Simulation summary

Task: estimate the rev-vdW-DF2 result for L12 ZrRh₃.
Answer: formation enthalpy -0.71 eV/atom